{"formula": "Chevrel-phase TlMo6S8 (10-11) surface", "case": "outermost layer a half layer of Tl, subsurface S", "xc": "r²SCAN", "work function [eV]": 4.73}
{"formula": "Bi4InS7 (001) surface", "sg": "Cm, monoclinic", "case": "outermost layer Bi, subsurface S", "xc": "r²SCAN+rVV10", "work function [eV]": 3.90}
{"formula": "MAX-phase Ti2GaC (0001) surface", "case": "outermost layer Ga, subsurface Ti", "xc": "r²SCAN", "work function [eV]": 4.48}
{"formula": "La2Fe2I (0001) surface", "sg": "P63/mmc, hexagonal", "case": "outermost layer a half layer of I, subsurface La", "xc": "r²SCAN+rVV10", "work function [eV]": 3.82}
{"formula": "Sc2Ti2SbAs", "sg": "I4mm", "case": "(101) surface, ending in Sc over As", "xc": "r²SCAN", "work function [eV]": 2.97}
{"formula": "La3Ni4Al2 (100) surface", "sg": "C2/m, monoclinic", "case": "outermost layer La, subsurface Ni", "xc": "r²SCAN", "work function [eV]": 2.43}
{"formula": "La6Bi2Sb3Se (001) surface", "sg": "C2/m, monoclinic", "case": "outermost layer Sb, subsurface La and Se", "xc": "r²SCAN+rVV10", "work function [eV]": 4.31}
{"formula": "YPd3S4 (110) surface", "sg": "Pm-3n, cubic", "case": "outermost layer a half layer of Pd, subsurface YS2", "xc": "r²SCAN", "work function [eV]": 4.20}
{"formula": "Ti8S3 (100) surface", "sg": "C2/m, monoclinic", "case": "outermost layer 2 S, subsurface Ti", "xc": "r²SCAN", "work function [eV]": 3.67}
{"formula": "Li2AgGe (10-11) surface", "sg": "R-3m, rhombohedral", "case": "outermost layer Li, subsurface Ag and Ag", "xc": "r²SCAN", "work function [eV]": 3.19}
{"formula": "Sc5Bi4Te (110) surface", "sg": "I4/m, tetragonal", "case": "outermost layer a half layer of ScTe, subsurface ScBi", "xc": "r²SCAN+rVV10", "work function [eV]": 3.61}
{"formula": "Ti4GeC3 MAX phase (0001) surface", "case": "outermost layer Ge, subsurface Ti", "xc": "r²SCAN", "work function [eV]": 5.56}
{"formula": "CaCu2Sn2 (100) surface", "sg": "C2/m, monoclinic", "case": "outermost layer Ca, subsurface Sn", "xc": "r²SCAN", "work function [eV]": 2.29}
{"formula": "La3Te4 (211) surface", "sg": "I-43d, cubic", "case": "outermost layer Te, subsurface Te and La", "xc": "r²SCAN+rVV10", "work function [eV]": 4.10}
{"formula": "Pd2ZrIn (100) surface", "sg": "Fm-3m, cubic", "case": "outermost layer ZrIn, subsurface 2 Pd", "xc": "r²SCAN", "work function [eV]": 3.88}
{"formula": "lacunar spinel AlMo4S8 (311) surface", "sg": "F-43m, cubic", "case": "outermost layer Mo (out of AlMo), subsurface 2 S and Mo", "xc": "r²SCAN", "work function [eV]": 4.05}
{"formula": "D019 Fe3Sn (10-11) surface", "sg": "P63/mmc, hexagonal", "case": "outermost layer 2 Fe, subsurface Sn", "xc": "r²SCAN", "work function [eV]": 4.04}
{"formula": "W2Ga5 (201) surface", "sg": "P4/mbm, tetragonal", "case": "outermost layer a half layer of Ga, subsurface WGa", "xc": "r²SCAN", "work function [eV]": 4.38}
{"formula": "Sc5Ir4Ag (100) surface", "sg": "P4/mmm, tetragonal", "case": "outermost layer 4 Ir (out of Ir4Ag), subsurface 5 Sc", "xc": "r²SCAN", "work function [eV]": 4.09}
{"formula": "CoNiSi4", "sg": "R-3m", "case": "(10-11) surface, ending in half a plane of Ni over Si", "xc": "r²SCAN", "work function [eV]": 4.55}
{"formula": "FeNiP", "sg": "P-62m", "case": "(11-21) surface, ending in 2 P over 2 Fe", "xc": "r²SCAN", "work function [eV]": 4.78}
{"formula": "MgNi6Si6 (10-11) surface", "sg": "P6/mmm, hexagonal", "case": "outermost layer a half layer of Mg, subsurface Si", "xc": "r²SCAN", "work function [eV]": 4.50}
{"formula": "Pt2Ge3 (100) surface", "sg": "Pnma, orthorhombic", "case": "outermost layer a half layer of Pt, subsurface Ge, Ge and Pt", "xc": "r²SCAN", "work function [eV]": 4.59}
{"formula": "Cu4Si", "sg": "I4/m", "case": "(110) surface, ending in Cu over Cu", "xc": "r²SCAN", "work function [eV]": 4.33}
{"formula": "Mg2CrRh5B2 (100) surface", "sg": "P4/mbm, tetragonal", "case": "outermost layer B, subsurface Rh", "xc": "r²SCAN", "work function [eV]": 4.95}
{"formula": "SnTaS2", "sg": "P63/mmc", "case": "(10-10) surface, ending in Ta over Sn2S4", "xc": "r²SCAN", "work function [eV]": 4.18}
{"formula": "Ca5InAl2 (101) surface", "sg": "I4/mcm, tetragonal", "case": "outermost layer a half layer of Ca, subsurface Ca and Al", "xc": "r²SCAN", "work function [eV]": 2.83}
{"formula": "hexagonal MnPtGa (10-10) surface", "case": "outermost layer a half layer of Mn, subsurface PtGa", "xc": "r²SCAN", "work function [eV]": 4.31}
{"formula": "Ti3NiIr2GaAl2", "sg": "Amm2", "case": "(010) surface, ending in half a plane of Al over TiNiGa", "xc": "r²SCAN", "work function [eV]": 4.33}
{"formula": "epsilon-tricopper antimonide (011) surface", "case": "outermost layer Sb, subsurface Cu", "xc": "r²SCAN", "work function [eV]": 4.77}
{"formula": "Rh2AuSn4 (0001) surface", "sg": "R-3m, rhombohedral", "case": "outermost layer Sn, subsurface Rh", "xc": "r²SCAN", "work function [eV]": 4.10}
{"formula": "Sr3In2Ge (010) surface", "sg": "Cmcm, orthorhombic", "case": "outermost layer Sr, subsurface 2 Sr", "xc": "r²SCAN", "work function [eV]": 2.53}